Computed values

Formula; Space group; Case; Method; Binding energy of one added Li atom [eV]; Voltage for one added Li atom [V]; Volume that one added Li atom takes up [Å³]; Change of the cell's net moment with one Li atom added [μB]
iron phosphate; C222₁, No. 20; lithium interstitial; r2SCAN+U; 2.92; 2.92; -10.5; 1